DFT results

r2SCAN meta-GGA gives omega-phase Ti a D(E) averaged from about 0.4 eV below to about 0.4 eV above E_F of 1.021 states/eV per atom.
r2SCAN+D3(BJ)-ATM predicts that TaSn₃SSe₇ (space group #6) has a D(E) averaged from about 0.4 eV below to about 0.4 eV above E_F of 0.181 states/eV per atom.